UIrPt4 (F-43m): theory against experiment

Band gap
- calculated, DFT (r2SCAN): 0.00 eV
- expt.: 0 eV (AuBe5 type, a metal, no gap)